Computed values

rev-vdW-DF2 run on Q³ α-cristobalite SiO2(101) surface (4.9 SiOH nm⁻²), band of the antisymmetric W-F stretch of F bonded to W (mixed with the motion of the slab's own bonds; the higher in wavenumber of 2 such; 2 modes per cell) at the reacting site after the step O-SiMe3* + WF6 → O-WF5* + SiMe3F (earlier: SiMe3(NMe2) binds at O-H and loses NMe2 as HNMe2), 1.6 nm² supercell (remark: such values missed their lab check in r2SCAN+rVV10; the product may have lower forms; less sure, as it couples to atoms that were held) finished: intensity-weighted mean harmonic frequency = 658 1/cm
DD-PBE0 on HSE06 geometries run on ferroelectric orthorhombic hafnium dioxide, Ta_Hf-Sc_Hf complex, charge -1, spin 1/2, about C1 symmetry, nucleus: Sc with 7 O at 2.12 to 2.34 Å, part of the defect, 3.67 Å from the atom with the most spin (remark: not checked against measurements; the electron may be partly the host's own) finished: nuclear quadrupole coupling constant of ⁴⁵Sc = 10.9 MHz